When ScMgCrH6 (F-43m, no. 216) is calculated with r²SCAN, the calculated density is 3.01 g/cm³, the decomposition energy ΔEd (compound minus competing phases) is 46 meV/atom, the cohesive energy per atom is 2.90 eV per atom and the electronic DOS g(EF) is 0.06 per eV per atom.
We ran r2SCAN+rVV10 on Be3Bi2P4 (P21/m, no. 11) and found that its calculated density is 5.50 g/cm³, its decomposition energy ΔEd (compound minus competing phases) is 81 meV/atom, its cohesive energy per atom is 3.65 eV per atom and its electronic DOS g(EF) is 0.15 per eV per atom.
We ran r²SCAN on WNi3Cu2 (C2/m, no. 12) and found that its calculated density is 11.64 g/cm³, its decomposition energy ΔEd (compound minus competing phases) is 17 meV/atom, its cohesive energy per atom is 4.98 eV per atom and its electronic DOS g(EF) is 0.57 per eV per atom.
We ran r²SCAN on Y3AlN4 (Pmc21, no. 26) and found that its calculated density is 5.30 g/cm³, its decomposition energy ΔEd (compound minus competing phases) is 52 meV/atom and its cohesive energy per atom is 6.21 eV per atom.
When ZnSi2O5 (P21) is calculated with r²SCAN, the calculated density is 3.16 g/cm³, the decomposition energy ΔEd (compound minus competing phases) is 19 meV/atom and the cohesive energy per atom is 5.80 eV per atom.
When SrMo2O5 (R3m, no. 160) is calculated with r²SCAN, the calculated density is 6.23 g/cm³, the decomposition energy ΔEd (compound minus competing phases) is 55 meV/atom, the cohesive energy per atom is 5.86 eV per atom and the electronic DOS g(EF) is 0.16 per eV per atom.
We ran r2SCAN+rVV10 on CuPtSe2 (P21/m, no. 11) and found that its calculated density is 9.21 g/cm³, its decomposition energy ΔEd (compound minus competing phases) is 42 meV/atom, its cohesive energy per atom is 4.21 eV per atom and its electronic DOS g(EF) is 0.18 per eV per atom.
We ran r²SCAN on FeB (I41/amd, no. 141) and found that its calculated density is 6.78 g/cm³, its decomposition energy ΔEd (compound minus competing phases) is 8 meV/atom, its cohesive energy per atom is 5.69 eV per atom and its electronic DOS g(EF) is 0.42 per eV per atom. When FeB (Pnma) is measured, the density is 6.75 g/cm³.
We ran r²SCAN on Cs5KAsI3 (Pmc21, no. 26) (no spin) and found that its calculated density is 3.51 g/cm³ and its cohesive energy per atom is 2.28 eV per atom.
We ran r2SCAN+rVV10 on SnGe2O5 (P-3, no. 147) and found that its calculated density is 5.68 g/cm³.
We ran r2SCAN+U on ZnMn3O4 (P-43m, no. 215) and found that its calculated density is 4.74 g/cm³ and its decomposition energy ΔEd (compound minus competing phases) is 18 meV/atom.
We ran r²SCAN on Co12Ni10PtB6 (Fm-3m, no. 225) and found that its calculated density is 9.09 g/cm³, its decomposition energy ΔEd (compound minus competing phases) is 86 meV/atom, its cohesive energy per atom is 5.14 eV per atom and its electronic DOS g(EF) is 1.04 per eV per atom.
We ran r2SCAN+rVV10 on MoNi3As3 (Pbcm) and found that its calculated density is 8.24 g/cm³, its decomposition energy ΔEd (compound minus competing phases) is 191 meV/atom, its cohesive energy per atom is 4.41 eV per atom and its electronic DOS g(EF) is 0.37 per eV per atom.
We ran r2SCAN+D4 on MoO2I2 (C2/c) and found that its calculated density is 5.05 g/cm³ and its electronic DOS g(EF) is 0.11 per eV per atom.
When Ba5GeN2 (Pbam, no. 55) is calculated with r²SCAN, the calculated density is 4.95 g/cm³, the decomposition energy ΔEd (compound minus competing phases) is 74 meV/atom, the cohesive energy per atom is 3.52 eV per atom and the electronic DOS g(EF) is 0.03 per eV per atom.
We ran r²SCAN on La2WO5 (P4/m) and found that its calculated density is 7.37 g/cm³, its decomposition energy ΔEd (compound minus competing phases) is 18 meV/atom and its cohesive energy per atom is 6.96 eV per atom.
When FeSc2Al2O6N (P63mc) is calculated with r2SCAN+U, the calculated density is 4.03 g/cm³ and the decomposition energy ΔEd (compound minus competing phases) is 68 meV/atom.
When BaNi2Fe2N4 (P21/m, no. 11) is calculated with r²SCAN, the calculated density is 6.05 g/cm³, the decomposition energy ΔEd (compound minus competing phases) is 83 meV/atom, the cohesive energy per atom is 4.69 eV per atom and the electronic DOS g(EF) is 0.20 per eV per atom.
We ran r²SCAN on HfCrSn2 (Pmma) (no spin) and found that its calculated density is 8.80 g/cm³, its cohesive energy per atom is 3.64 eV per atom and its electronic DOS g(EF) is 1.117 per eV per atom.
We ran r²SCAN on Cu2NbO4F (Pnnm, no. 58) and found that its calculated density is 5.05 g/cm³, its decomposition energy ΔEd (compound minus competing phases) is 105 meV/atom and its cohesive energy per atom is 5.14 eV per atom.
We ran r²SCAN on GdPaO4 (R-3m, no. 166) and found that its calculated density is 9.43 g/cm³, its decomposition energy ΔEd (compound minus competing phases) is -176 meV/atom and its cohesive energy per atom is 7.60 eV per atom.
We ran r2SCAN+rVV10 on Cu2HgSn2O4 (P21/c, no. 14) and found that its calculated density is 8.82 g/cm³, its decomposition energy ΔEd (compound minus competing phases) is 98 meV/atom, its cohesive energy per atom is 4.24 eV per atom and its electronic DOS g(EF) is 0.12 per eV per atom.
We ran r²SCAN on TaV2Al (P4/mmm, no. 123) and found that its calculated density is 8.25 g/cm³, its cohesive energy per atom is 5.44 eV per atom and its electronic DOS g(EF) is 0.462 per eV per atom.
We ran r²SCAN on AlSi6 (P-3m1, no. 164) and found that its calculated density is 2.29 g/cm³, its decomposition energy ΔEd (compound minus competing phases) is 58 meV/atom, its cohesive energy per atom is 4.46 eV per atom and its electronic DOS g(EF) is 0.06 per eV per atom.
We ran r²SCAN on NaC4O3N2H4Br (C2/c, no. 15) and found that its calculated density is 2.18 g/cm³, its decomposition energy ΔEd (compound minus competing phases) is 85 meV/atom and its cohesive energy per atom is 4.76 eV per atom.
When NiAlTaO6 (P-31m, no. 162) is calculated with r2SCAN+U, the calculated density is 7.02 g/cm³ and the decomposition energy ΔEd (compound minus competing phases) is 94 meV/atom.
We ran r2SCAN+rVV10 on La2SiN2S2 (C2/c, no. 15) and found that its calculated density is 4.66 g/cm³, its decomposition energy ΔEd (compound minus competing phases) is 110 meV/atom and its cohesive energy per atom is 6.10 eV per atom.
We ran r²SCAN on MgBeO2 (Pca21, no. 29) and found that its calculated density is 3.23 g/cm³ and its cohesive energy per atom is 5.70 eV per atom.
When Sr4ZnO5 (Pca21, no. 29) is calculated with r²SCAN, the calculated density is 5.08 g/cm³, the decomposition energy ΔEd (compound minus competing phases) is 26 meV/atom and the cohesive energy per atom is 4.97 eV per atom.
When NbMoC2 (R-3m, no. 166) is calculated with r²SCAN, the calculated density is 8.25 g/cm³, the cohesive energy per atom is 7.13 eV per atom and the electronic DOS g(EF) is 0.313 per eV per atom.
When Hf3P4 (P4/nmm, no. 129) is calculated with r2SCAN+rVV10, the calculated density is 9.05 g/cm³, the decomposition energy ΔEd (compound minus competing phases) is 70 meV/atom, the cohesive energy per atom is 6.10 eV per atom and the electronic DOS g(EF) is 0.31 per eV per atom.
We ran r2SCAN+U on YCu3InTc3O12 (R-3, no. 148) and found that its calculated density is 6.71 g/cm³ and its decomposition energy ΔEd (compound minus competing phases) is 46 meV/atom.